DFT results

Q: What does AM05 give for substitutional Mo on the Nb site (MoNb) (site 1 of 2) in Ti5Nb3N8 (P-1, no. 2) (on 1 of 6 sublattice sites)?
A: The density of states within about 0.4 eV of the Fermi energy is 0.431 states/eV per atom.

Task: estimate the r²SCAN+D3(BJ) result for Br substituting for Se (site 4 of 4) in Zr3S2Se4 (P3m1) (1 in 16).
Answer: substitution energy -0.23 eV

Q: What does PET-OMat-S+D3(BJ) (machine-learned potential) give for a sheet of HfTiSnS6 (R3, no. 146) (2 ML)?
A: The cleavage energy Ecl is 0.42 J/m^2.

Q: What does HISS give for a (0001) film of Mg2CuAl (thickness ≈ 13 Å, indices referred to the ordered cell, Cd substituted for the outermost Mg)?
A: The computed bandgap energy is 0.00 eV.

Q: What does PET-OMAD-S (machine-learned potential) give for CuHg2BS4 (I-4, no. 82)?
A: The atomic volume is 18.7 Å3/atom.

Task: estimate the HSE result for substitutional Te on the Se site (TeSe) in a sheet of ordered NiSe0.5S1.5 (on 1 of 6 sublattice sites).
Answer: computed largest gap near EF 0.770 eV and computed HOMO-LUMO gap 0.770 eV

Q: What does HSE give for the (001) surface plane of Ir4InSe8 (F-43m, no. 216) (film 5.3 angstroms in thickness) (remark: doubtful: it includes the strain energy of another functional's geometry)?
A: The specific surface energy is 0.55 J/m^2.

Q: What does r²SCAN give for neutral antisite Pd on the Hf sublattice (PdHf) (site 1 of 3) in Hf5Co4Pd (P4/mmm, no. 123) (cell size N_atoms = 40) (remark: doubtful)?
A: The total spin moment ms of the cell is 12.74 μB.

Q: What does r²SCAN give for substitutional Pb on the Ga site (PbGa) (site 4 of 4) in In2Ga4P5Sb (Cm, no. 8) (on 1 of 12 sublattice sites)?
A: The computed largest gap near EF is 0.307 eV and the computed HOMO-LUMO gap is 0.000 eV.

Task: estimate the r²SCAN result for substitutional Mo on the Cr site (MoCr) in C11b Cr2Al (I4/mmm, no. 139) (5.56% Mo-doped).
Answer: density of states within about 0.4 eV of the Fermi energy 0.716 states/eV per atom

Q: What does r²SCAN+D3(BJ)-ATM give for the (11-20) surface plane of CsLaTe2 (R-3m, no. 166) (film 9.4 angstroms in thickness)?
A: The electron affinity is 2.39 eV.

Q: What does mBJ give for ordered Al0.5In1.5O3 (Cm, no. 8)?
A: The computed bandgap energy is 2.91 eV.

Q: What does r²SCAN give for the (010) surface plane of CsSnF2Br (Cm, no. 8) (film 3.6 angstroms in thickness) (remark: doubtful: it includes the strain energy of another functional's geometry)?
A: The specific surface energy is 0.14 J/m^2.

Task: estimate the r²SCAN result for RbSnInCl6 (P312, no. 149).
Answer: effective mass of electrons 1.16 m0

Task: estimate the GGA-PBEsol result for ZrCoGe (Pnma, no. 62).
Answer: heat of formation -0.79 eV/atom

Q: What does r²SCAN give for the (110) surface plane of Y3Ag2In (P4/mmm, no. 123) (film 7.6 angstroms in thickness)?
A: The mean nearest-neighbor separation is 3.082 Å, the slab thickness between the outermost nuclei is 5.345 Å and the separation of the closest pair of atoms is 2.944 Å.